Compound  Space group  Functional  Remark  Energy of formation [eV per atom]
Al1 As3 B1 Ga1  P3m1, trigonal  SCAN  doubtful: it includes the strain energy of another functional's geometry  -0.16
HfAu5  P-62m  PBEsol  -  -0.33
Ag1 Nb8  I4/mmm, tetragonal  HSE06  -  0.08
Hf1 Mo4 Se10  P-3m1, trigonal  r2SCAN+rVV10  -  -0.65